Calculated properties

With DFT-HSE06, we obtain for tetragonal Sc₂AuIn intermetallic (space group P4/mmm) a C33 of 99.10 GPa and a C44 of 59.10 GPa.
With DFT-r2SCAN, we obtain for δ-Pd2Al3 (space group P-3m1) a C33 of 276.8 GPa, a C44 of 70.02 GPa, a Poisson's ratio νH in the Hill approximation of 0.283, an isotropic aggregate VP of 6.217 km/s, a shear sound speed (polycrystalline) of 3.423 km/s and a ΘD (elastic) of 451.7 K.
With DFT-r2SCAN, we obtain for hexagonal barium platinum silicide (BaPt₂Si) (space group P6₃/mmc) a C33 of 116.8 GPa, a C44 of 19.24 GPa, a Poisson's ratio νH in the Hill approximation of 0.367, an isotropic aggregate VP of 3.476 km/s, a shear sound speed (polycrystalline) of 1.592 km/s and a ΘD (elastic) of 188.5 K.
Calculations on hexagonal indium nickel aluminum germanide (In₃NiAl₃Ge₂) (space group P-62m) with DFT-PBEsol yield a C33 of 126.5 GPa, a C44 of 35.81 GPa, a Poisson's ratio νH in the Hill approximation of 0.336, an isotropic aggregate VP of 4.262 km/s, a shear sound speed (polycrystalline) of 2.119 km/s and a ΘD (elastic) of 267.8 K.
With DFT-PBEsol, we obtain for trigonal molybdenum chromium titanium nitride (Mo₂CrTiN₄) (space group P-3m1) a C33 of 777.4 GPa, a C44 of 234.4 GPa, a Poisson's ratio νH in the Hill approximation of 0.233, an isotropic aggregate VP of 9.188 km/s, a shear sound speed (polycrystalline) of 5.420 km/s and a ΘD (elastic) of 850.9 K.
With DFT-PBEsol, we obtain for BaMg2Cd3 (space group P4/mmm) a C33 of 77.32 GPa, a C44 of 31.75 GPa, a Poisson's ratio νH in the Hill approximation of 0.249, an isotropic aggregate VP of 3.374 km/s, a shear sound speed (polycrystalline) of 1.949 km/s and a ΘD (elastic) of 221.0 K.
With DFT-PBEsol, we obtain for hexagonal BaRh₃Ni₂ intermetallic (space group P6/mmm) a C33 of 265.3 GPa, a C44 of 74.35 GPa, a Poisson's ratio νH in the Hill approximation of 0.316, an isotropic aggregate VP of 4.993 km/s, a shear sound speed (polycrystalline) of 2.592 km/s and a ΘD (elastic) of 340.4 K.
Calculations on tetragonal AgAlGeSe₄ (space group I-4) with DFT-r2SCAN yield a C33 of 52.04 GPa, a C44 of 27.36 GPa, a Poisson's ratio νH in the Hill approximation of 0.281, an isotropic aggregate VP of 3.541 km/s, a shear sound speed (polycrystalline) of 1.953 km/s and a ΘD (elastic) of 220.4 K.
Calculations on trigonal RuCoNi₂Al₆ intermetallic (space group P3m1) with DFT-r2SCAN yield a C33 of 298.4 GPa, a C44 of 78.22 GPa, a Poisson's ratio νH in the Hill approximation of 0.277, an isotropic aggregate VP of 6.947 km/s, a shear sound speed (polycrystalline) of 3.861 km/s and a ΘD (elastic) of 531.4 K.
Calculations on trigonal BaPtTeS₆ (space group P312) with DFT-PBEsol yield a C33 of 54.33 GPa, a C44 of 18.20 GPa, a Poisson's ratio νH in the Hill approximation of 0.356, an isotropic aggregate VP of 3.852 km/s, a shear sound speed (polycrystalline) of 1.820 km/s and a ΘD (elastic) of 206.2 K.
Calculations on rhombohedral Ga₂PAs (space group R-3m) with DFT-PBEsol yield a C33 of 167.6 GPa, a C44 of 40.27 GPa, a Poisson's ratio νH in the Hill approximation of 0.233, an empirically estimated Vickers hardness of 6.957 GPa, an isotropic aggregate VP of 5.294 km/s and a shear sound speed (polycrystalline) of 3.124 km/s.
With DFT-PBEsol, we obtain for rhombohedral Hf₂NbMo₃ intermetallic (space group R-3m) a C33 of 294.4 GPa, a C44 of 62.40 GPa, a Poisson's ratio νH in the Hill approximation of 0.342, an isotropic aggregate VP of 5.030 km/s, a shear sound speed (polycrystalline) of 2.466 km/s and a ΘD (elastic) of 314.9 K.